First-principles data

When the gas-phase reaction In(vinyl)3 → InH(vinyl)2 + C2H2 is calculated with PBE0-D3(BJ), the absolute value of the TS imaginary frequency is 872 cm^-1, the interatomic distance between carbon and hydrogen in the transition state, for the bond that breaks is 1.788 Å, the interatomic distance between indium and carbon in the transition state, for the bond that breaks is 2.389 Å and the TS In-H bond distance (bond being made) is 1.841 Å.
We ran PBE0-D3(BJ) on the gas-phase reaction Lu(OiPr)3 → Lu(OH)(OiPr)2 + propene and found that its absolute value of the TS imaginary frequency is 1768 cm^-1, its interatomic distance between carbon and hydrogen in the transition state, for the bond that breaks is 1.500 Å, its interatomic distance between oxygen and carbon in the transition state, for the bond that breaks is 1.750 Å and its TS O-H bond distance (bond being made) is 1.167 Å.
We ran PBE0-D3(BJ) on the gas-phase reaction Si(NEt2)4 + H2O → Si(NEt2)3(OH) + HNEt2 and found that its absolute value of the TS imaginary frequency is 544 cm^-1, its interatomic distance between oxygen and hydrogen in the transition state, for the bond that breaks is 1.308 Å, its interatomic distance between silicon and nitrogen in the transition state, for the bond that breaks is 1.915 Å, its TS N-H bond distance (bond being made) is 1.162 Å and its TS Si-O bond distance (bond being made) is 2.170 Å.
We ran PBE0-D3(BJ) on the gas-phase reaction SiMe2Cl2 + NH3 → SiMe2Cl(NH2) + HCl and found that its absolute value of the TS imaginary frequency is 131 cm^-1, its interatomic distance between nitrogen and hydrogen in the transition state, for the bond that breaks is 1.072 Å, its interatomic distance between silicon and chlorine in the transition state, for the bond that breaks is 2.903 Å, its TS Cl-H bond distance (bond being made) is 1.887 Å and its TS Si-N bond distance (bond being made) is 1.862 Å.